- Cs4GeI12Pb2Sn in Pm, no. 6: revPBE (remark: doubtful: it includes the strain energy of another functional's geometry) Cs2PbSnI6–Cs2PbGeI6 mixing energy (Pmc21 endmembers as reference) 0.619 meV per atom